Computed values

| formula | symmetry | system | theory | result |
|---|---|---|---|---|
| LuInTa2O8 | #3 | (001)-plane biaxial strain: +3% | PBEsol | strain energy 16.92 meV/atom; ⟨σ∥⟩ (tension positive) 7.422 GPa |
| ordered Ge0.875Si0.125 | #156 | uniaxial strain ε = -2.25% along [11-20] | PBEsol | strain energy 4.899 meV/atom; stress along the uniaxial loading direction (positive for tension) -2.965 GPa |